lithium magnesium manganese sulfide (LiMgMn₂S₄) [I4̄] by DFT (r2SCAN) → density 2.63 g/cm³, cohesive energy 3.88 eV/atom, states at Fermi level 0.495 per eV per atom
HfZrOs₄ intermetallic [P3̄m1] by DFT (r2SCAN) → magnetic moment 0.0 μB/atom
LiThAsTe [R3m] by r2SCAN+rVV10 → density 6.64 g/cm³, energy above competing phases 119 meV/atom
KSc2InTe4 [P2/m] by HSEsol → volume 31 Å³/atom
sodium calcium chloride (Na₂CaCl₄) [P4₁22], without spin polarization by r2SCAN+rVV10 → volume 27 Å³/atom
Co5Ga3 [P4/mmm] by DFT (r2SCAN) → volume 12 Å³/atom
sodium zinc silicide (Na₂ZnSi) [Cmcm] by DFT (r2SCAN) → formation energy -0.1 eV/atom
potassium lithium magnesium chloride (KLiMgCl₄) [I4̄] by r2SCAN+rVV10 → volume 27 Å³/atom